Simulation summary

With GGA-PBEsol, we obtain for the (11-20) surface of PbSnSeTe (space group R3m) (4.4 Å film) a theoretical E_g of 1.05 eV.

With GGA-PBE, we obtain for a Sn_In center in chalcopyrite CuInTe₂ (1 in 8) a lattice parameter along the a axis of 6.317 Å, a unit cell dimension c of 12.65 Å, a doped-site bond distance d_avg, averaged over the 4 nearest neighbours of 2.967 Å and a per-atom volume change ΔV/V_0 of 0.714 %.